Calculated properties

amorphous Ga-Zn oxide (Ga:Zn = 5:1), Ga atom (bonded to 5 O; to 6 O without the defect; 3.31 Å from the defect) at an O vacancy with one H 2.1 Å away (charge -1; as H on metal; the missing O was bonded to 3 Ga; the metals nearest to the vacant site are Ga at 1.5 Å, Ga at 1.6 Å, Ga at 2.1 Å, Ga at 3.2 Å and Zn at 3.3 Å) by r2SCAN (remark: not checked against measurements; a learned potential made the glass; metals trap two of the electrons; without the cell's charged background, about 0.2 eV higher per unit of positive charge; with the core hole its sign may differ) => initial-state Ga 1s binding-energy shift (relative to its element's mean in the defect-free film) -0.50 eV, initial-state Ga 1s binding-energy shift (relative to the same atom without the defect) -0.16 eV